Task: estimate the r2SCAN with a full core hole result for an O atom (neighbours Ga at 1.81 Å (which has 4 O), Zn at 1.86 Å (3 O), Zn at 2.03 Å (4 O); 3.14 Å from the defect) at an O vacancy (charge 0; the missing O was bonded to 1 In, 1 Ga and 1 Zn; nearest metals In at 1.6 Å, Ga at 1.7 Å, Zn at 2.2 Å, Zn at 3.0 Å and Ga at 3.6 Å) in amorphous InGaZnO4 (remark: such values missed their lab check; a learned potential made the glass).
Answer: shift of the onset of the O K-edge absorption (relative to the same atom without the defect) -0.37 eV and shift of the centroid of the O K-edge absorption (relative to the same atom without the defect) 0.12 eV